{"formula": "HfNb3Ag4Ge8", "sg": "I4mm", "xc": "PBEsol", "density of states within about 0.4 eV of the Fermi energy [states/eV per atom]": 0.297, "mixing enthalpy with respect to P4/nmm HfAgGe2 and P4/nmm NbAgGe2 [meV atom⁻¹]": -1.031}